Sc3TlB in Pm-3m, r2SCAN structure by HSE06 -> v<sub>F</sub> (Fermi-surface average) 3.99 ×10⁵ m/s
hydrogenated amorphous carbon with 36 atomic percent hydrogen (simulated as C<sub>96</sub>H<sub>54</sub>), one H2O molecule, at one cell's bottleneck, in a ring of 26 C atoms, centred 1.39 Å from the nearest atom of the undisturbed glass, closest contact H to H 1.83 Å, at the transition state by r2SCAN+rVV10 (remark: the glass is a bond-switching model; for the intact gas, which may also react with the glass) -> harmonic vibrational frequency of the guest's highest mode with the glass atoms frozen 3780 cm⁻¹, 2nd largest harmonic wavenumber of the guest species with the host immobilized 3600 cm⁻¹, 3rd highest harmonic frequency from the guest-only partial Hessian 1650 cm⁻¹, guest harm. vib. freq. (4th highest, glass fixed) 600 cm⁻¹, guest harm. vib. freq. (5th highest, glass fixed) 500 cm⁻¹, guest harm. vib. freq. (6th highest, glass fixed) 420 cm⁻¹